{"formula": "Al3BAs3Sb", "sg": "Amm2", "xc": "DD-RSH-CAM", "calculated band gap Eg [eV]": 1.34}
{"formula": "GaInAu2Pt4", "sg": "P4/mmm, no. 123", "xc": "r²SCAN", "E_f [eV per atom]": -0.32}